First-principles data

According to r2SCAN+rVV10, bismuth telluride (0001) with a vanadium phosphide (10-10) overlayer (remark: this method failed a lab check: work of separation) has a work of separation of 0.461 J/m².
According to r2SCAN+rVV10, HoMg(110) with an YMg(110) overlayer has a work of separation of 2.30 J/m², a shortest distance across of 3.28 Å and a contact potential of -0.0123 eV.